First-principles data

- La3N4H3 in R3m: r2SCAN meta-GGA formation energy -1.03 eV/atom
- PdPtS$_{4}$ in P2$_{1}$/c: r2SCAN+rVV10 formation energy -0.35 eV/atom
- AsTe3 in P1: r2SCAN+rVV10 volume 34.1 Å³/atom
- NbSb$_{2}$O$_{5}$Cl in P$\bar{1}$: r2SCAN+D4 density 5.29 g/cm³, energy above competing phases 41 meV/atom
- HgGaGeI in Pmma, interstitial H: r2SCAN+rVV10, against HSE06's band edges formation energy of interstitial H⁺ at the valence-band top 0.85 eV
- In$_{2}$Te$_{5}$ (diindium pentatelluride) in I4/m: the study of doping limits (r2SCAN+rVV10, against HSE06's band edges) p-type doping limit above the valence-band top 0.36 eV, n-type doping limit below the conduction-band bottom 0.31 eV
- La3Bi2Ga3O12 in P1: r2SCAN meta-GGA electronic permittivity by r2SCAN 4.96
- InF (indium monofluoride) in Cmcm: optB86b-vdW formation energy -1.72 eV/atom
- Ni$_{3}$IrAs$_{4}$Se$_{4}$ in P1: r2SCAN meta-GGA formation energy -0.37 eV/atom
- CuCrO$_{4}$ (copper chromate) in Imma: r2SCAN+U formation energy -1.32 eV/atom
- CsGaCl$_{4}$ (cesium tetrachlorogallate) in Pnma: r2SCAN+rVV10 density 3.04 g/cm³, energy above competing phases -73 meV/atom, cohesive energy 3.36 eV/atom
- Zr$_{36}$Cd$_{18}$N$_{19}$ in Amm2: r2SCAN meta-GGA formation energy -1.10 eV/atom
- Ti$_{2}$CO in Fd$\bar{3}$m: r2SCAN meta-GGA density 5.14 g/cm³, energy above competing phases -11 meV/atom, cohesive energy 6.91 eV/atom, states at Fermi level 0.34 per eV per atom
- NiAl$_{6}$TiO$_{12}$ in R$\bar{3}$: r2SCANh formation energy -3.12 eV/atom
- HgGaF5 in C2/c: a fit to the RPA's screening (on r2SCAN's bands) inverse range of the screening 1.40 Å⁻¹
- AuZn$_{16}$Ge$_{8}$Si$_{8}$As$_{31}$ in P1: HSE06 hybrid DFT formation energy -0.23 eV/atom